Task: estimate the r²SCAN+rVV10 result for a substitutional fluorine impurity at the sulfur site in ordered GeSe0.25S0.75 [P-1, #2] (ordered-alloy cell, site 2i, Ge coordination number 3, mean interatomic distance to these Ge atoms 2.44 Å).
Answer: r_min(F–Ge), charge state q = +1 2.03 Å, Δr(F) from the lattice site, q = +1 0.54 Å, r_min(F–Ge), charge state q = -1 1.87 Å and Δr(F) from the lattice site, q = -1 1.01 Å